Computed values

| Compound | Case | Method | Remark | Core-level W 4f7/2 binding energy (from the Fermi level, calibrated to one measured line) [eV] | Core-level W 4f7/2 binding-energy shift (relative to the substrate's own line) [eV] | Initial-state part of the W 4f7/2 shift (relative to the substrate's own line) [eV] | Final-state (screening) part of the W 4f7/2 shift (relative to the substrate's own line) [eV] |
|---|---|---|---|---|---|---|---|
| W(110) (clean surface) | surface W atom (bonded to 10 W, and to N of the adsorbate; 0.1 Å above the adsorbate-free surface's top heavy atom; one of 2 alike) beside the adsorbed product of the step SiMe3* → SiMe2* + Me* (earlier: SiMe3(NMe2) dissociates at its bond to NMe2), surface coverage 0.88 nm⁻² | r²SCAN ΔSCF on r²SCAN+rVV10 geometries | its lab check passed, but had no case like this; the product may have lower forms | 31.19 | -0.20 | -0.07 | -0.13 |